Formula, Symmetry, Case, Theory, Remark, Result
Au-Cu-Sn compound Au2CuSn, P4/mmm, -, PBEsol, without LO-TO splitting, highest optical phonon frequency at Γ 147 cm⁻¹
D1a WNi4, -, +1% uniaxial strain along [100], PBEsol, -, softest optical mode frequency at q = 0 (negative if unstable) 180.6 cm⁻¹
CdHg4Se2Te3, I-4m2, -, rev-vdW-DF2, -, atomic volume 33 Å^3/atom
Ti-Cu-Ag compound Ti2CuAg3, P-6m2, -1.5% biaxial strain in the (11-20) plane, r2SCAN, -, relative change in the (11-20) interplanar spacing 1.210 %
WPd2, Immm, -, SevenNet-0 (machine-learned potential), without LO-TO splitting, highest optical phonon frequency at Γ 181 cm⁻¹
magnesium lead mercury sulfide (Mg3Pb2HgS6), P3m1, -, B3PW91, -, calculated Eg 2.5 eV
dysprosium iridium silicide (DyIrSi3), I4mm, "+2% uniaxial strain along [100], other dimensions held", PBEsol, -, net magnetic moment μ 0.9 μ_B/atom
rubidium lithium aluminum fluoride (Rb2LiAlF6), P-3m1, -3% biaxial strain in the (11-20) plane, PBEsol, -, atomic volume 14 Å^3/atom
SbScO3, R3m, -, HISS, -, ω_max(Γ) of the simulation cell 767.7 cm⁻¹
zinc-blende BeSe, F-43m, -1.6% biaxial strain in the (110) plane, LDA, -, strain energy per atom 5.309 meV/atom; direction-averaged in-plane stress σip (positive for tension) -3.135 GPa
tungsten telluride (W3Te4), P6_3/m, -3% uniaxial strain along [1-100], PBEsol, -, softest optical mode frequency at q = 0 (negative if unstable) 51.15 cm⁻¹
Sr2Zn2In2Al3Ga, C2, -, r2SCAN, -, calculated Eg 0.0 eV